Calculated properties

tetragonal BaTiO3 (P4mm), Ca on Ti's site by r2SCAN with HSE06 band edges (remark: the perfect host is probably unstable at 0 K; a further charge may be stable) → highest stable charge 0.00 e, lowest stable charge -2 e
Zn$_{4}$SeS$_{3}$ (P$\bar{4}$3m), tin substituting for selenium, chemically ordered alloy by DD-RSH-CAM (remark: a further charge may be stable) → highest stable charge 4 e, lowest stable charge -2 e
Ga3AlP4 (P-43m), Ti on Ga's site, an ordered alloy by r2SCAN with HSE06 band edges (remark: a further charge may be stable; this method missed its lab check) → highest stable charge 1 e, lowest stable charge -1 e
AlGaSb$_{2}$ (P$\bar{4}$m2), lead substituting for aluminum, chemically ordered alloy by r2SCAN+rVV10 with HSE06 band edges (remark: this method missed its lab check) → highest stable charge 1 e, lowest stable charge 0.00 e
Al$_{3}$InP$_{4}$ (P$\bar{4}$3m), carbon substituting for phosphorus, chemically ordered alloy by DD-RSH-CAM (remark: this method missed its lab check) → highest stable charge 0.00 e, lowest stable charge -1 e
stibnite diantimony trisulfide (Pnma), zinc substituting for antimony, at the 4c position, 6 × S at ⟨d⟩ = 2.84 Å by r2SCAN+rVV10 with HSE06 band edges (remark: this method missed its lab check) → highest stable charge 1 e, lowest stable charge -1 e
CdMg$_{3}$Te$_{4}$ (P$\bar{4}$3m), fluorine substituting for tellurium, chemically ordered alloy by DFT-HSE06 (remark: this method missed its lab check) → highest stable charge 1 e, lowest stable charge -1 e
Al$_{7}$GaN$_{8}$ (Cm), calcium substituting for aluminum, ordered alloy, Wyckoff position 2a, coordinated by 4 N at an average distance of 1.90 Å by DD-RSH-CAM (remark: a charge may not be stable; a lower state may be missing; a further charge may be stable; this method missed its lab check) → highest stable charge 2 e
rock-salt lead monoselenide, interstitial nitrogen by DD-RSH-CAM (remark: a lower state may be missing; this method missed its lab check) → highest stable charge 0.00 e, lowest stable charge -1 e
MgZn3Se4 (P-43m), P on Se's site, an ordered alloy by DFT-HSE06 (remark: not checked against measurements) → highest stable charge 1 e, lowest stable charge -1 e
rhombohedral YOF (R-3m), interstitial Cr by DFT-HSE06 (remark: a lower state may be missing; a further charge may be stable; the carriers may be the host's own; a charge may not be stable; this method missed its lab check) → highest stable charge 4 e, lowest stable charge -2 e
ZnMgO$_{2}$ (Pmc2$_{1}$), aluminum substituting for magnesium, chemically ordered alloy by DFT-HSE06 (remark: a further charge may be stable; this method missed its lab check) → highest stable charge 1 e, lowest stable charge 0.00 e
Al$_{3}$GaP$_{4}$ (P$\bar{4}$3m), tungsten substituting for gallium, chemically ordered alloy by DD-RSH-CAM → highest stable charge 1 e, lowest stable charge -1 e
cubic lanthanum sesquioxide, carbon substituting for lanthanum, at the 24d position, 6 × O at ⟨d⟩ = 2.45 Å by DD-RSH-CAM (remark: a lower state may be missing; this method missed its lab check) → highest stable charge 1 e, lowest stable charge -1 e
ferroelectric LiTaO3 (R3c), P on Ta's site by DFT-HSE06 (remark: the carriers may be the host's own; a charge may not be stable) → highest stable charge 4 e
zinc-blende ZnS, interstitial tungsten by r2SCAN with HSE06 band edges (remark: a lower state may be missing) → highest stable charge 3 e, lowest stable charge -1 e
rhombohedral dibismuth tritelluride (R$\bar{3}$m), tungsten substituting for bismuth by DD-RSH-CAM (remark: a charge may not be stable; this method missed its lab check) → highest stable charge 1 e, lowest stable charge 0.00 e
zinc-blende gallium(III) antimonide, bromine substituting for antimony by r2SCAN+rVV10 with HSE06 band edges (remark: a further charge may be stable) → highest stable charge 2 e, lowest stable charge 0.00 e
galena (lead monosulfide) (Fm$\bar{3}$m), interstitial sodium by DFT-HSE06 (remark: a lower state may be missing; this method missed its lab check) → highest stable charge 1 e, lowest stable charge 0.00 e
hafnium zirconate (HfZrO$_{4}$) (P2$_{1}$), silver substituting for hafnium, chemically ordered alloy by DD-RSH-CAM → highest stable charge 1 e, lowest stable charge -3 e
quartz-type germanium(IV) oxide, interstitial gold by DD-RSH-CAM (remark: a lower state may be missing; the carriers may be the host's own; a charge may not be stable; this method missed its lab check) → highest stable charge 4 e
cubic strontium titanium trioxide (Pm$\bar{3}$m), iridium substituting for titanium by DFT-HSE06 → highest stable charge 3 e, lowest stable charge -1 e
ZnMgSe$_{2}$ (P$\bar{4}$m2), oxygen substituting for selenium, chemically ordered alloy by DD-RSH-CAM (remark: a charge may not be stable; a further charge may be stable) → highest stable charge 2 e, lowest stable charge 0.00 e
normal spinel magnesium aluminium oxide, bismuth substituting for aluminum by DD-RSH-CAM (remark: a further charge may be stable) → highest stable charge 2 e, lowest stable charge -4 e